When potassium thorium plutonium telluride (K2Th2PuTe6) [C2/m] is calculated with r2SCAN+rVV10, the Bader volume averaged over K sites is 22.7 Å³, the Bader volume averaged over Th sites is 24.3 Å³, the Bader volume averaged over Pu sites is 24.6 Å³ and the Bader volume averaged over Te sites is 51.6 Å³.